Simulation summary

alpha-Al2O3 (R-3c), Pt on Al's site, charge -2, spin 1/2, about C1 symmetry by DD-PBE0 on HSE06 geometries (remark: this charge is never the stable one) -> net unpaired spin on all aluminum atoms combined 0.01 electrons, net unpaired spin on all oxygen atoms combined 0.24 electrons, net unpaired spin on all platinum atoms combined 0.74 electrons
wurtzite AlN (P63mc), Ge on Al's site next to Ge on Al's site, charge +1, spin 1/2, about Cs symmetry by hybrid DFT (HSE06) (remark: this charge is never the stable one) -> net unpaired spin on all aluminum atoms combined 0.10 electrons, net unpaired spin on all germanium atoms combined 0.32 electrons, net unpaired spin on all nitrogen atoms combined 0.58 electrons